DFT results

Formula & Space group & Case & Functional & Specific surface energy [J m⁻²] \\
\hline
In$_3$IrCa$_3$Ge$_2$ & P$\bar{6}$2m, #189 & (10$\bar{1}$0) surface, 6.3 Å thick layer & DFT-PBEsol & 1.0 \\